Computed values

Mg5ZnS2Te4 (space group P3m1), +1.2% biaxial strain in the (0001) plane; DFT (PBEsol); volume: 29 A^3/atom
Na2LiTl2Br5 (space group C2/m); DFT (PBEsol); one-third of the trace of the high-frequency dielectric tensor: 3.987; orientationally averaged refractive index in the long-wavelength limit: 1.997